A nickel monovacancy in Ni₂Si in Pnma was studied in r²SCAN (remark: this method missed its lab check on diffusion in compounds), where its migration energy along a equals 1.38 eV, its sum of defect formation energy and migration barrier along a, stoichiometric crystal at 300 °C equals 2.25 eV, its Em along b equals 0.98 eV, its activation energy for diffusion along b (formation + migration), stoichiometric crystal at 300 °C equals 1.85 eV, its migration barrier along c equals 1.13 eV and its activation enthalpy for diffusion parallel to c, ΔHf + ΔHm, at stoichiometry and 300 °C equals 2.00 eV.
Within HSE06, H migration by the interstitial mechanism in zinc-blende GaAs in F-43m (path: the lowest for long-range travel, charge +1) is found to have an E_mig of 0.72 eV.
Within PBEsol, interstitial nitrogen diffusion in cubic BAs (path: the lowest for long-range travel, charge -1) (remark: not checked against measurements) is found to have an E_mig of 1.29 eV.
Within r²SCAN, interstitial lithium diffusion in alpha-Al₂O₃ (path: the lowest for long-range travel within one plane, charge +1) (remark: not checked against measurements) is found to have an E_mig of 2.58 eV.
Within RPBE on r2SCAN geometries, Na migration by the vacancy mechanism in Mo in Im-3m (on Mo's site, paired with a vacancy of Mo) (remark: not checked against measurements) is found to have a 3D migration barrier of 1.26 eV, a highest saddle-point energy for solute jumps, relative to the most stable solute–vacancy pair of 0.28 eV and a vacancy–solute binding energy, positive for attraction of 0.33 eV.
Within r2SCAN+rVV10, diffusion of the Si vacancy in bulk Pnma NiSi (remark: the same calculation in r2SCAN missed its lab check) is found to have an E_mig of 0.97 eV.
Within PBEsol on r2SCAN geometries, interstitial tantalum diffusion in ZrN in Fm3̄m (remark: not checked against measurements) is found to have a 3D migration barrier of 1.10 eV and a dissolution energy of Ta at the rate-limiting saddle point (reference: bulk tantalum) of 11.91 eV.
Interstitial tungsten diffusion in diamond (C) (path: the lowest for long-range travel, charge 0) was studied in HSE06, where its E_mig equals 4.20 eV.
V_Si at the Ca-terminated (110) surface of CrB-type CaSi (unreconstructed, termination with the lowest surface energy) was studied in PBEsol (remark: the same calculation in r2SCAN missed its lab check on pure metals' adatoms; its lowest form is Ca vacancy plus Ca on Si's site; may not be converged with the cell's size; uses lower magnetic states in which it wasn't relaxed; this ideal face wouldn't be stable in equilibrium), where its diffusion barrier Em along [001] equals 0.90 eV, its sum of formation and migration energies for diffusion along [001], stoichiometric composition at 300 °C equals 1.50 eV and its E‡ for migration parallel to [001], relative to the unreconstructed defect configuration equals 0.69 eV.
Within r²SCAN, Al migration by the vacancy mechanism in BN in F-43m (path: the lowest for long-range travel, on B's site, paired with a vacancy of B, charge -3) (remark: not checked against measurements) is found to have an E_mig of 3.34 eV.
diffusion of the interstitial O along the Σ3 (111)[1-10] symmetric tilt grain boundary in CsCl-type NiAl was studied in RPBE (remark: not checked against measurements), where its diffusion barrier along [11̄0] equals 0.91 eV, its diffusion barrier along [112̄] equals 0.91 eV, its migration barrier along the easiest direction, referenced to bulk equals 0.82 eV and its migration barrier in the easiest direction minus the bulk's, plus the segregation energy equals -0.38 eV.
Pd–Al vacancy pair in PdAl in P2₁3 was studied in PBEsol (remark: the same calculation in r2SCAN missed its lab check on diffusion in compounds), where its E_mig equals 0.78 eV and its activation energy for diffusion (formation + migration), stoichiometric crystal at 300 °C equals 4.17 eV.
the Al vacancy on Al-terminated fluorite PtAl2(111) (unreconstructed, termination with the lowest surface energy) was studied in PBEsol (remark: the same calculation in r2SCAN missed its lab check on pure metals' adatoms), where its energy barrier to migration equals 0.94 eV and its diffusion activation energy Q = E_f + Em, stoichiometric crystal at 300 °C equals 2.12 eV.
Within optB86b-vdW on r2SCAN geometries, vacancy-assisted aluminum migration in Zr in P6₃/mmc (substitutional on the Zr site, paired with V_Zr) (remark: not checked against measurements) is found to have an activation energy for migration within the (001) plane of 1.01 eV, an upper bound on the 3D migration barrier of 1.07 eV, a highest saddle-point energy for solute jumps, relative to the most stable solute–vacancy pair of 1.01 eV and a vacancy–solute binding energy, positive for attraction of -0.01 eV.
He migration by the interstitial mechanism in C54 TiSi2 in Fddd (path: the lowest for long-range travel) was studied in PBEsol (remark: not checked against measurements), where its E_mig equals 0.32 eV.
Within r²SCAN, vacancy-assisted copper migration in TiAl₃ in I4/mmm (substitutional on the Al site, paired with V_Al) (remark: not checked against measurements; activation energies built on it missed their lab check) is found to have an activation energy for migration within the (001) plane of 1.39 eV, an upper bound on the 3D migration barrier of 1.95 eV and a highest saddle-point energy for solute jumps, relative to the most stable solute–vacancy pair of 1.39 eV.
Interstitial cobalt diffusion in VN in P6̄m2 was studied in HSE06 on r2SCAN geometries (remark: not checked against measurements; a hybrid on so coarse a k-mesh is unreliable in a metal), where its 3D migration barrier equals 2.55 eV.
the Al vacancy on Al-terminated CsCl-type OsAl(100) (ideal cut, lowest-energy termination) was studied in RPBE (remark: the same calculation in r2SCAN missed its lab check on pure metals' adatoms; uses lower magnetic states in which it wasn't relaxed), where its energy barrier to migration equals 1.31 eV and its diffusion activation energy Q = E_f + Em, stoichiometric crystal at 300 °C equals 2.31 eV.
Interstitial titanium diffusion in zircon-type HfSiO₄ (path: the lowest for long-range travel along one line, charge +2) was studied in HSE06 (remark: not checked against measurements), where its E_mig equals 0.29 eV and its migration volume (positive if pressure raises the barrier) equals 1.0 Å³.
Within RPBE, the Zr vacancy on Al-terminated D023 Al3Zr(101) (unreconstructed, termination with the lowest surface energy) (remark: the same calculation in r2SCAN missed its lab check on pure metals' adatoms) is found to have a diffusion barrier Em along [010] of 1.99 eV, a sum of formation and migration energies for diffusion along [010], stoichiometric composition at 300 °C of 2.57 eV and an energy barrier for migration parallel to [010] from the lowest metastable minimum on the path of 1.63 eV.
Complex of one Sc atom on an Al site and one Al vacancy in Al₂Sc in Fd3̄m was studied in RPBE (remark: the same calculation in r2SCAN missed its lab check on diffusion in compounds), where its E_mig equals 0.89 eV and its activation energy for diffusion (formation + migration), stoichiometric crystal at 300 °C equals 3.29 eV.
Vacancy-assisted molybdenum migration in Ti₂N in P4₂/mnm (substitutional on the Ti site, paired with V_Ti) was studied in PBEsol on r2SCAN geometries (remark: not checked against measurements; activation energies built on it missed their lab check), where its 3D migration barrier equals 3.25 eV and its highest saddle-point energy for solute jumps, relative to the most stable solute–vacancy pair equals 3.25 eV.
the Cu adatom on Al-terminated D513 Cu2Al3(0001) (ideal bulk-truncated surface) was studied in PBEsol (remark: the same calculation in r2SCAN missed its lab check on pure metals' adatoms; no saddle was resolved above the path's highest minimum; the saddle point is unconfirmed; another, rearranged cut of this plane is lower; this ideal face wouldn't be stable in equilibrium), where its energy barrier to migration equals 1.34 eV and its diffusion activation energy Q = E_f + Em, stoichiometric crystal at 300 °C equals 1.50 eV.
Within r²SCAN, interstitial nickel diffusion in MoN in Pnma (cell edges ordered b < c < a) (remark: not checked against measurements; the perfect host can distort, which makes this less sure) is found to have a diffusion barrier along [010] of 2.47 eV, a 3D migration barrier of 2.85 eV and a dissolution energy of Ni at the rate-limiting saddle point (reference: bulk nickel) of 7.28 eV.
Migration of the Re(Ti)–V(Ti) pair in osbornite (TiN) (path: the lowest for long-range travel) was studied in PBEsol (remark: not checked against measurements), where its E_mig equals 4.23 eV.
Within r²SCAN, diffusion of the O vacancy along the Σ13 (510)[001] symmetric tilt grain boundary in rock-salt MgO (charge 0) (remark: not checked against measurements; not relaxed in its magnetic state) is found to have a diffusion barrier along [001] of 3.22 eV, a diffusion barrier along [15̄0] of 3.69 eV, a migration barrier along the easiest direction, referenced to bulk of -1.45 eV and a migration barrier in the easiest direction minus the bulk's, plus the segregation energy of -2.20 eV.
Interstitial oxygen diffusion in 3C-SiC (path: the lowest for long-range travel, charge 0) was studied in HSE06 (remark: depends on the cell's size; not checked against measurements), where its E_mig equals 3.13 eV, its migration volume (positive if pressure raises the barrier) equals 0.4 Å³, its lowest slope of migration energy vs. tensile biaxial strain in the (001) plane among hop orientations equals -33 meV/%, its strain derivative of the migration barrier for biaxial strain in the (001) plane (tensile positive), maximum over orientations equals 43 meV/%, its lower limit over orientations of the slope of hopping barrier versus tensile strain, uniaxial loading along [110] equals -64 meV/% and its largest (most positive) strain coefficient of the migration energy among orientations, under uniaxial tension along [110] equals 109 meV/%.
Sn migration by the vacancy mechanism in Ta in Im-3m (path: the lowest for long-range travel, on Ta's site, paired with a vacancy of Ta) was studied in PBEsol, where its E_mig equals 0.98 eV.
diffusion of the Co vacancy in bulk B20 CoSi was studied in RPBE+D4 (remark: the same calculation in r2SCAN missed its lab check; the saddle's electronic state is unsure), where its E_mig equals 3.46 eV.
Within HSE06 on r2SCAN geometries, tungsten diffusion via vacancies in W₂N in I4₁/amd (host-atom diffusion) (remark: not checked against measurements; may be off by 1 eV or more, as the host rearranges round the W vacancy; the host's order may not be its lowest; two searches gave different forms of the vacancy; a hybrid on so coarse a k-mesh is unreliable in a metal; activation energies built on it missed their lab check) is found to have a 3D migration barrier of 5.52 eV.
Within RPBE, the Si vacancy on Si-terminated W5Si3-type W5Si3(101) (surface reconstructed within the as-cleaved cell, lowest-energy structure found) (remark: the same calculation in r2SCAN missed its lab check on pure metals' adatoms; a lower form of the defect may exist; uses lower magnetic states in which it wasn't relaxed) is found to have a diffusion barrier Em along [1̄1̄1] of 1.75 eV and a sum of formation and migration energies for diffusion along [1̄1̄1], stoichiometric composition at 300 °C of 2.25 eV.
Within RPBE, diffusion of the Ir vacancy in bulk IrAl (remark: the same calculation in r2SCAN missed its lab check) is found to have an E_mig of 4.24 eV.